At the hybrid DFT (HSE06) level, substitutional Ir on the Ga site in ZnGaInO4 [No. 10] (Ga and Zn ordered in rows, charge +1, spin 1/2, about Cs symmetry, nucleus: Ir with 5 O at 1.89 to 2.06 Å, part of the defect and with the most spin) (remark: transition-metal guests' couplings missed their lab check; much of the isotropic part may be the PAW potential's error; the PAW potential made test molecules' isotropic parts too large; the orbital term is left out, and may be large; the isotropic part lacks core polarization; in a test radical the isotropic part was over 25% off the all-electron value) shows an isotropic ¹⁹³Ir hyperfine coupling a of -86.0 MHz.